DFT results

crystal & system & functional & remark & titanium 2p3/2 core-electron binding energy shift (ΔCEBE) from the same level in the substrate [eV] \\
\hline
clean (100)-oriented TiN surface & surface Ti atom (bonded to 5 N, and to N of the adsorbate; level with the adsorbate-free surface's top heavy atom; one of 2 alike) beside intact adsorbed Hf(NMe2)4, coverage 0.86 per nm² & PBEsol ΔSCF on r2SCAN+rVV10 geometries & its lab check passed, but had no case like this & 0.14 \\